Calculated properties

| Crystal | System | Method | Binding energy per unit area between the two layers [J m-2] |
|---|---|---|---|
| In2SeS | sheet, two layers, parallel, Se over S | PBE+D3(BJ) | 0.184 |